formula & symmetry & case & theory & remark & result \\
\hline
OH-terminated amorphous HfO2 (6.7 OH nm⁻²) & - & butylphosphonic acid adsorbed, simulation cell cross-section 1.19 nm² & HSE06-D3(BJ)//r2SCAN+rVV10 & not checked against measurements; one patch of a glass that a learned potential made & molecular adsorption energy, E(surface + molecule) − E(surface) − E(molecule) -2.32 eV \\
amorphous multicomponent oxide with In, Ga and Zn cations in a mole ratio of 1:3:6 & - & O atom (neighbours Ga at 1.82 Å (which has 4 O), Zn at 1.92 Å (2 O), In at 2.07 Å (5 O); 3.2 Å from the defect) at an O vacancy (charge +1; the missing O was bonded to 1 Ga and 3 Zn; nearest metals Zn at 1.7 Å, Zn at 1.7 Å, Zn at 2.5 Å, Ga at 2.8 Å and Zn at 3.1 Å) & LAK on r2SCAN geometries & a learned potential made the glass; this form is never the stable one in HSE06 & local s spin magnetization inside the PAW sphere 0.005 electrons; p contribution to the atom's net spin in its projector augmented-wave (PAW) sphere 0.041 electrons \\
cyclo[CH(SiH)CHCHCHCH](ads) → C5H5(ads) + SiH(ads) over Si-terminated TaSi2 (10-12) & - & - & RPBE//rev-vdW-DF2 & - & activation energy from the adsorbed reactant 0.54 eV \\
PtTl2 & I4/mcm, #140 & r2SCAN-relaxed structure & PBEsol + Boltzmann transport with a constant mean free path & the same calculation in r2SCAN missed its lab check & apparent carrier concentration from the magnitude of the mean Hall coefficient at 295 K 1.68 ×10²² cm⁻³; ratio of Hall mobility to mean free path (in nm) at 295 K 2.33 cm2/V·s \\
neutral Be atom interacting with a neutral Se atom in vacuum & - & state: lowest found, energy reference: free atoms & scalar-relativistic CCSD(T) & not checked against measurements & interatomic potential at 1.4 Å 2.199 eV; interatomic potential at 1.5 Å -0.103 eV; interatomic potential at 1.6 Å -1.496 eV \\
Ge (Fd-3m) with Sb on 1.85% of the Ge sites (8.1×10²⁰ cm⁻³) & - & periodic array of neutral dopants, at the undoped r2SCAN lattice, no spin-orbit coupling, conduction band edge taken at L & DFT (r2SCAN) & not checked against measurements & folding-corrected band slope dE/dk at the Fermi surface relative to the undoped band's 1; unfolded spectral weight at the Fermi level 98 %; Sb-projected weight of the band at EF 4.4 %; contribution of the replaced host atom to the band at the Fermi surface before doping 1.9 % \\
amorphous InGaZnO4 & - & O atom (bonded to 3 In and 1 Zn; 3.60 Å from the defect) at interstitial H (charge +1; as a hydroxyl; nearest metals Ga at 2.3 Å, Zn at 2.5 Å, Zn at 2.5 Å, In at 2.6 Å and Zn at 2.7 Å) & DFT (r2SCAN) & not checked against measurements; a learned potential made the glass; without the cell's charged background, about 0.2 eV higher per unit of positive charge; with the core hole its sign may differ & initial-state O 1s binding energy relative to the average for oxygen in the defect-free film 0.33 eV; initial-state ΔBE(O 1s) vs. the same atom without the defect 0.07 eV \\
the first transition state in the aqueous cleavage of the Si-Si bond of SiHF2-SiH3 (a cluster model of silicon) by HF2⁻ & - & 3 further explicit waters, etchant at 1 mol/L, associative path; at this point: Si-F forms & B3LYP-D4/C-PCM & - & interatomic distance r(Si-Si) for the bond to the departing group 2.329 Å; imaginary frequency magnitude 73 cm-1; incipient Si–F bond length 2.287 Å; angle θ between the incipient bond and the bond to the leaving group (LG) 78 degrees \\
Si dangling bond back-bonded to two O atoms and one Si atom near the SiO2/Si0.75Ge0.25(110) interface (Si0.75Ge0.25 strained to Si) & - & 1.4 Å into the amorphous SiO2 from interface 1, total charge 0, reaction: Si-H + HF → Si-F + H2 & r2SCAN + transition-state theory with a kT/h prefactor & one path at one site in one model; not checked against measurements & log10 of the forward rate constant (s⁻¹) from the ZPE-corrected barrier at 125 °C -3.7; log10 of the forward rate constant (s⁻¹) from the ZPE-corrected barrier at 400 °C 3.3 \\
one He atom on free-standing monolayer 1H-MoS2 with two S vacancies, one in each face and as close as they can be & - & at the transition state for passing through & HSE06-D3(BJ) on r2SCAN+rVV10 geometries & bonds of the sheet break open & calculated Γ–Γ electronic gap with 79 membrane atoms per supercell 1.22 eV \\
MoSi2 & I4/mmm, #139 & free-standing (110) nanofilm (thickness 1.81 nm), 8 ML thick & RPBE on rescaled r2SCAN geometries & - & Fermi-level DOS per atom 0.361 states/(eV atom) \\
gaseous CHF2CF2CH2F & - & name: 1,1,2,2,3-pentafluoropropane & ωB97M-V//ωB97X-D3(BJ) & not checked against measurements; spin-contaminated; not a one-electron transition, so may not be a spectrum's first strong band; the ion is at best metastable & VDE (fragmented anion, loosely held together) 4.95 eV \\